With r2SCAN, we obtain for molybdenum aluminum silicide (MoAlSi) in Fdd2 an imaginary part of the dielectric constant due to interband transitions at 3 eV of 12 and an imaginary part of the dielectric constant due to interband transitions at 5 eV of 20. With r2SCAN, we obtain for calcium protactinium nickel phosphide (CaPaNi₂P₂) in P-3m1 an imaginary part of the dielectric constant due to interband transitions at 3 eV of 11 and an imaginary part of the dielectric constant due to interband transitions at 5 eV of 7.9. With r2SCAN, we obtain for intermetallic Au₄Ga in Cmmm an imaginary part of the dielectric constant due to interband transitions at 0.5 eV of 77, an imaginary part of the dielectric constant due to interband transitions at 0.75 eV of 49, an imaginary part of the dielectric constant due to interband transitions at 1 eV of 35, an imaginary part of the dielectric constant due to interband transitions at 1.25 eV of 32, an imaginary part of the dielectric constant due to interband transitions at 1.5 eV of 21 and an imaginary part of the dielectric constant due to interband transitions at 2 eV of 8.4. With r2SCAN, we obtain for Ag₃GeI₂F₆ in C2/m an imaginary part of the dielectric constant due to interband transitions at 0.5 eV of 6.6, an imaginary part of the dielectric constant due to interband transitions at 0.75 eV of 4.5, an imaginary part of the dielectric constant due to interband transitions at 1 eV of 2.0, an imaginary part of the dielectric constant due to interband transitions at 1.25 eV of 0.63, an imaginary part of the dielectric constant due to interband transitions at 1.5 eV of 0.74 and an imaginary part of the dielectric constant due to interband transitions at 2 eV of 0.71. Calculations on gold indium antimonide (Au₃In₂Sb₂) in C2/m with r2SCAN yield an imaginary part of the dielectric constant due to interband transitions at 3 eV of 12 and an imaginary part of the dielectric constant due to interband transitions at 5 eV of 4.4. With r2SCAN, we obtain for intermetallic CaMgAu₆ in P4/mmm an imaginary part of the dielectric constant due to interband transitions at 3 eV of 6.0 and an imaginary part of the dielectric constant due to interband transitions at 5 eV of 4.6. With r2SCAN, we obtain for EuAg4In8 in I4/mmm an imaginary part of the dielectric constant due to interband transitions at 0.5 eV of 97, an imaginary part of the dielectric constant due to interband transitions at 0.75 eV of 92, an imaginary part of the dielectric constant due to interband transitions at 1 eV of 80, an imaginary part of the dielectric constant due to interband transitions at 1.25 eV of 61, an imaginary part of the dielectric constant due to interband transitions at 1.5 eV of 42 and an imaginary part of the dielectric constant due to interband transitions at 2 eV of 24. With r2SCAN, we obtain for calcium platinum zinc silicide (CaPt₂ZnSi₂) in P-3m1 an imaginary part of the dielectric constant due to interband transitions at 0.5 eV of 34, an imaginary part of the dielectric constant due to interband transitions at 0.75 eV of 13, an imaginary part of the dielectric constant due to interband transitions at 1 eV of 9.8, an imaginary part of the dielectric constant due to interband transitions at 1.25 eV of 12, an imaginary part of the dielectric constant due to interband transitions at 1.5 eV of 11 and an imaginary part of the dielectric constant due to interband transitions at 2 eV of 10. With r2SCAN, we obtain for palladium indium antimonide (Pd₉InSb₂) in P4/mmm an imaginary part of the dielectric constant due to interband transitions at 0.5 eV of 37, an imaginary part of the dielectric constant due to interband transitions at 0.75 eV of 34, an imaginary part of the dielectric constant due to interband transitions at 1 eV of 47, an imaginary part of the dielectric constant due to interband transitions at 1.25 eV of 50, an imaginary part of the dielectric constant due to interband transitions at 1.5 eV of 45 and an imaginary part of the dielectric constant due to interband transitions at 2 eV of 31. With r2SCAN, we obtain for intermetallic NiCuAl in Cmcm an imaginary part of the dielectric constant due to interband transitions at 3 eV of 8.9 and an imaginary part of the dielectric constant due to interband transitions at 5 eV of 10. With r2SCAN, we obtain for Ta2VW3 in P4/mmm an imaginary part of the dielectric constant due to interband transitions at 3 eV of 19 and an imaginary part of the dielectric constant due to interband transitions at 5 eV of 23. With r2SCAN, we obtain for intermetallic Ni₆AgAl in P4/mmm an imaginary part of the dielectric constant due to interband transitions at 3 eV of 8.6 and an imaginary part of the dielectric constant due to interband transitions at 5 eV of 6.5.